La2AlIn3Te6 (Cm, #8) by LDA (remark: doubtful: the cell and its end members may not have kept one structure) -> energy of mixing from LaInTe2 and AlInTe2 in the R3m structure 50.39 meV/atom